Simulation summary

PBEsol gives Li₈S₃O (Pm3̄m) an electron effective mass m* of 0.46 m_e.
PW91 gives zirconium silicate (Cmmm) an electron effective mass m* of 0.58 m_e.
LAK predicts that cadmium metastannate (C2/m) has an electron effective mass m* of 0.22 m_e.
LAK gives SnGeO4 (P-421m) an electron effective mass m* of 0.23 m_e.
SCAN predicts that KCu₂NbSe₄ (Ama2) (at 1 GPa) has an electron effective mass m* of 1.43 m_e.
PBEsol gives YInAl2O6 (Cm) an electron effective mass m* of 0.35 m_e.
LDA predicts that ordered HfS₁.₅Se₀.₅ (P3m1) has an electron effective mass m* of 0.50 m_e.
PBEsol+D3 predicts that ordered GaP₀.₅As₀.₅ (P3m1) (+4.5% shear strain between [11-20] and [1-100]) has an electron effective mass m* of 0.15 m_e.
PBEsol predicts that SnGeSi₂O₈ (Pmmm) (+1.6% uniaxial strain along [010]) has an electron effective mass m* of 0.29 m_e.
PBE gives Ag₂PdBr₄ (P4/mmm) an electron effective mass m* of 0.65 m_e.
RPBE gives In2Al3P2As3 (R3m) (-1% biaxial strain in the (11-20) plane) an electron effective mass m* of 0.09 m_e.
PBEsol gives Sr₂MgTeO₆ (C2/m) an electron effective mass m* of 0.44 m_e.
PBE+D3(BJ) predicts that ZnSnO2 (P4mm) (remark: doubtful) has an electron effective mass m* of 0.32 m_e.
r2SCAN+rVV10 gives La2GeI2 (R-3m) an electron effective mass m* of 0.45 m_e.
PBEsol gives ordered In₀.₆₂₅Al₀.₃₇₅N (C2/m) (+1% biaxial strain in the (010) plane, other dimensions held) an electron effective mass m* of 0.14 m_e.
rev-vdW-DF2 gives In2ClI (Amm2) an electron effective mass m* of 0.25 m_e.
PBE+D3(BJ) predicts that TeCrO₆ (Pm) has an electron effective mass m* of 0.96 m_e.
optB88-vdW predicts that ordered Ge₀.₅Si₀.₅O₂ (C2) (-1.2% uniaxial strain along [100]) has an electron effective mass m* of 1.50 m_e.
r2SCAN gives In₆P₅As (C222) (+2.4% biaxial strain in the (001) plane, other dimensions held) an electron effective mass m* of 0.04 m_e.
r2SCAN+rVV10 predicts that ScInSe₂Te (R3m) has an electron effective mass m* of 0.43 m_e.
LDA predicts that Pb₂SbBr (P3m1) has an electron effective mass m* of 0.38 m_e.
PBE predicts that tantalum pentoxide (Pmmn) (-0.5% biaxial strain in the (100) plane) has an electron effective mass m* of 0.42 m_e.
LDA gives rhombohedral lanthanum gallate (R3̄c) (+1.5% uniaxial strain along [0001]) an electron effective mass m* of 0.47 m_e.
PBE+D3 gives ordered ZnS₀.₅Te₀.₅ (R3m) (+0.8% biaxial strain in the (0001) plane) an electron effective mass m* of 0.11 m_e.
LDA predicts that AlIn3P4 (P-43m) has an electron effective mass m* of 0.11 m_e.
PBEsol gives NaO₃Cl (P2₁/m) an electron effective mass m* of 2.41 m_e.
PBE predicts that GaAl₃B₂P₆ (Cm) (-4.5% biaxial strain in the (100) plane, other dimensions held) has an electron effective mass m* of 0.32 m_e.
r2SCAN gives HfTiO4 (Pmmm) (-1.5% uniaxial strain along [010]) (remark: doubtful) an electron effective mass m* of 0.95 m_e.
PBE predicts that HfSi₅C₆ (P3m1) has an electron effective mass m* of 1.23 m_e.
PBE predicts that In5AlP4As2 (Cm) has an electron effective mass m* of 0.05 m_e.
PBE gives BaAl₂SnO₆ (Imm2) an electron effective mass m* of 0.26 m_e.
PBE+D3 gives KNaAgI3 (Pmm2) an electron effective mass m* of 0.27 m_e.